Computed values

bixbyite In2O3 [Ia-3], interstitial P, charge +5 by DFT-PBEsol (remark: rough, as an atom is too loosely held to be harmonic) => on-site spring constant k_min of phosphorus in the most compliant direction 49.6 eV/Å², middle eigenvalue of the on-site force-constant matrix of P 56.6 eV/Å², maximum principal value of the onsite force-constant tensor Φii of the phosphorus atom 60.9 eV/Å²